Computed values

formula & case & theory & result \\
\hline
pre-reaction complex of the gas-phase ligand exchange Mo(CH$_2$CHCH$_2$)$_4$ + Zn(C$_2$H$_5$)$_2$ → Mo(CH$_2$CHCH$_2$)$_3$(C$_2$H$_5$) + Zn(CH$_2$CHCH$_2$)(C$_2$H$_5$) & singlet & ωB97X-D3(BJ) & Zn–C distance (bond formed in the reaction) 2.82 angstrom; Mayer bond order of the Zn–C bond formed in the reaction 0.15 \\
the transition state of the gas-phase ligand exchange Al(C2H5)(CH3)Cl + Zn(C2H5)2 → Al(C2H5)2Cl + Zn(C2H5)(CH3) & singlet path & ωB97X-D3(BJ) & r(Zn–C) for the bond being formed 2.35 angstrom; Mayer bond order (MBO) of the Zn–C bond being formed 0.34 \\